Formula & Case & Theory & Remark & C_Q(¹⁷O) [MHz] & η (EFG) \\
\hline
amorphous In-Zn oxide (In:Zn = 1:2) & O atom (bonded to 1 In and 3 Zn; 3.84 Å from the defect) at an O vacancy (charge +2; the missing O was bonded to 1 In and 3 Zn; nearest metals Zn at 2.3 Å, In at 2.4 Å, Zn at 2.8 Å, Zn at 2.9 Å and Zn at 3.0 Å) & r2SCAN & such values missed their lab check; a learned potential made the glass; the sign means little, as η is near 1 & 1.30 & 0.96 \\